Crystal, Space group, Case, Theory, Remark, Result
GaAl2F9, Cmmm, "S substituting for F (site 4 of 4), 1 in 18", HSE06@PBE, doubtful, computed widest gap near the Fermi level 2.119 eV
CuAu-ordered GaAlAs2, "P-4m2, #115", -, RPBE, -, computed widest gap near the Fermi level 1.393 eV; computed gap between filled and empty levels 1.393 eV